Benchmark for YNi2Al3 (P6/mmm)

### Lattice constant a
| source | value | notes |
|---|---|---|
| DFT-r2SCAN | 8.983 Å | calculated |
| DFT-PBE | 9.014 Å | calculated |
| DFT-PBEsol | 8.937 Å | calculated |
| lab | 9.02 Å | HoNi2.6Ga2.4 type |

### Lattice constant c
| source | value | notes |
|---|---|---|
| DFT-PBE | 4.063 Å | calculated |
| DFT-PBEsol | 4.034 Å | calculated |
| DFT-r2SCAN | 4.04 Å | calculated |
| lab | 4.07 Å | HoNi2.6Ga2.4 type |